DFT results

r2SCAN+U predicts that Cu₃NiO₆ [C2/c] has a net magnetization of 0.00 μ_B/atom.
r2SCAN+rVV10 predicts that SnSiP₂ [P2₁2₁2₁] has a net magnetization of 0.00 μ_B/atom.
r2SCAN+rVV10 predicts that La₂PdS₅ (lanthanum palladium sulfide) [P1̄] has a net magnetization of 0.00 μ_B/atom.
r2SCAN predicts that AuSn₅Ge (gold tin germanide) [R3̄m] has a net magnetization of 0.00 μ_B/atom.